Simulation summary

Crystal; Space group; System; Functional; Remark; Result
InGaZnO4 in the amorphous state; -; O atom (bonded to 4 In at 2.09 to 2.20 Å), undefected host, quenched structure no. 2; r2SCAN with semicore states; "such values missed their lab check; a learned potential made the glass"; NQCC C_Q for ¹⁷O -1.69 MHz
amorphous SiO2 surface bearing 4.1 OH groups per nm²; -; "reaction O-[C3H9Si]* + HfCp2Me2 → O-Hf(C5H5)2Me* + [C3H9Si]Me (HfCp2Me2 = bis(cyclopentadienyl)dimethylhafnium) at a full inhibitor layer of (dimethylamino)trimethylsilane (bound by SiMe3(NMe2) + H* → SiC3H9* + C2H7N; 2.8 per nm²), 1.45 nm² surface unit cell, gas-phase pressure of 10 Pa"; transition-state theory on HSE06-D3(BJ)//r2SCAN+rVV10; "not checked against measurements; a higher saddle may lie on the way; from a constrained structure, not a true saddle; one patch of a glass that a learned potential made; the slab has a lower form; with estimated vibrations"; "log10(net TOF / s⁻¹) at 150 °C, without competing reactions -32.3; log10(net TOF / s⁻¹) at 250 °C, without competing reactions -26.5; log10(net TOF / s⁻¹) at 350 °C, without competing reactions -22.5"
initially bare Cu(100), after adsorbing 3.9 H per nm²; -; reaction 1/2 H2(g) → H(surface), 1.01 nm² cell; RPBE//r2SCAN+rVV10; r2SCAN+rVV10 missed its lab check; "mean reaction energy between zero coverage and this coverage 0.02 eV; interval-averaged reaction energy (coverage from 1.0/nm² to the current coverage) 0.01 eV"
second intermediate in the aqueous cleavage of the Si-N bond of Si(CH3)(NH2)2-NHSiH3 (a cluster model of SiCN) by HF with H3O⁺; -; "3 further explicit waters, etchant at 1 mol/L, its parts already together, associative path; at this point: adduct"; ωB97M-V/SMD//B3LYP-D4; -; "Wiberg bond index (WBI) for the Si-N bond to the departing group 0.71; charge of the central Si in Knizia's intrinsic atomic orbital scheme 1.70 e; IAO atomic charge on the departing N atom -1.14 e; Si-F WBO (newly formed bond) 0.44"
isolated P⁰–Fe⁰ atom pair; -; lowest-energy electronic solution found, vs. two non-interacting atoms; scalar-relativistic LDA; not checked against measurements; "E_int at R = 0.2 Å 7462.4 eV; E_int at R = 0.25 Å 4750.1 eV; E_int at R = 0.3 Å 3103.2 eV; E_int at R = 0.35 Å 2101.6 eV; E_int at R = 0.4 Å 1470.6 eV; E_int at R = 0.45 Å 1054.9 eV"
clean Mo(110) surface; -; "band of the rock of CH3 bonded to C (mixed with the C-C stretch of CH3 bonded to C; the lower in wavenumber of 2 such; one mode per cell) at the reacting site after the step EtSH → SEt* + H* (EtSH dissociates at a bond to H), computational cell 1.1 nm² in area"; r2SCAN+rVV10; "such values missed their lab check in r2SCAN+rVV10; the product may have lower forms"; "harmonic vibrational frequency 967 1/cm; harmonic wavenumber after deuteration (H → D) 746 1/cm"
diamond cubic Si; -; N-vacancy complex, charge 0, spin 1/2, about Cs symmetry, nucleus: Si with 4 Si at 2.35 to 2.37 Å, 3.82 Å from the atom with the most spin, mean of 2 alike; r2SCAN on HSE06 geometries; -; Voronoi spin population of the atom 0.037 electrons
Pd(110) surface carrying 9.3 adsorbed chlorine atoms per nm², with no termination before adsorption; -; periodic surface cell, 0.86 nm² in area; r2SCAN+rVV10; "a rebuilt layer, which a real surface needn't reach; its electronic state is in doubt; r2SCAN+rVV10's magnetism here may be an artefact"; back-bond scission count per cell 6
reaction Si(CH3)(N(C(CH3)(NCH3))(CH3))* → Me-amd* + SiCH3* on Ir(111); -; Me-amd: N,N'-dimethylacetamidinate; harmonic transition-state theory on optB88-vdW//rev-vdW-DF2; the same calculation in rev-vdW-DF2 missed its lab check on barriers; "log10 k_fwd (s⁻¹) at 200 °C 10.8; log10 k_fwd (s⁻¹) at 300 °C 11.2; log10 k_fwd (s⁻¹) at 400 °C 11.5; lg(k_rev/s⁻¹) at 300 °C, site-normalised, unit coverages 6.9"
t-HfO2 (001) slab in vacuum (P42/nmc, 6 cation layers); -; Miller indices referred to a 3.6 × 3.6 × 5.2 Å cell, 3 H2O adsorbed per 25 Å² surface cell on each side; LDA on r2SCAN+rVV10 geometries; "not checked against measurements; the film left that phase as it relaxed, and what it became depends on the search; some molecules are loosely bound and turn easily; sensitive to the arrangement of H"; size of the vacuum-level shift from one face to the other 0.04 eV
gaseous n-C4F9; -; name: nonafluorobutyl radical; binary-encounter-Bethe (BEB) theory on Hartree-Fock orbitals with an ωB97M-V threshold; not checked against measurements; "total EI cross section (12 eV) 0.0768 Å²; total EI cross section (15 eV) 0.198 Å²; total EI cross section (20 eV) 0.692 Å²; total EI cross section (30 eV) 4.16 Å²; total EI cross section (50 eV) 9.15 Å²; total EI cross section (70 eV) 11.6 Å²"
electron-impact cracking of MoCl(CO)3 gas to MoCl(CO)2⁺ + CO + 2e⁻; -; -; r2SCAN-D4//ωB97X-D3(BJ); "not checked against measurements; a ground state's spin is unsure"; thermodynamic threshold (T = 0 K) 10.06 eV
SiC; F-43m; S substituting for Si at the (111) coherent twin boundary, rotational twin, charge state 0; PBEsol on r2SCAN geometries; "not checked against measurements; a lower structure may be missing"; "segregation energy at the site closest to the fault plane (negative = bound) 0.154 eV; E_seg at the most stable site near the fault, negative for binding 0.027 eV"
gas-phase dissociative ionization e⁻ + FeCp(CO)2 → FeCp(CO) + CO⁺ + 2 e⁻; -; -; r2SCAN-D4//ωB97X-D3(BJ); not checked against measurements; thermodynamic threshold (T = 0 K) 15.80 eV
2H-AlN; -; C interstitial defect, total magnetization (μB): 1 for q = -1, 0 for q = -2, metastable minimum for q = -2; HISS; such barriers missed their lab check, and real ones can be far lower; "classical electron capture barrier at charge -1 from the configuration coordinate diagram 0.02 eV; Marcus activation energy for electron capture by the defect in charge state -1 0.01 eV"
anatase TiO2(101) covered with 10.3 F per nm²; -; reaction Ti* + F* + Sn(acac)2(g) → Ti(acac)* + SnF(acac)(g) at a top Ti atom (originally bonded to 4 O and 2 F), periodic surface cell, 1.16 nm² in area; HSE06-D3(BJ)//r2SCAN+rVV10; not checked against measurements; reaction energy of ligand uptake -0.45 eV